Computed values

| Compound | Space group | Theory | Mean electron mass [electron masses] |
|---|---|---|---|
| CuLuPbSe3 | Cmcm | r²SCAN | 0.51 |
| Cs2B12Br12 | R-3 | r2SCAN+rVV10 | 0.86 |